Computed values

[PBEsol] Ta2W3N5 (Amm2), +1% biaxial strain in the (001) plane: DOS near E_F (about ±0.2 eV) = 0.399 states/eV per atom, strain energy E_s = 5.125 meV atom⁻¹, average of the two in-plane principal stresses (tension taken as positive) = 7.817 GPa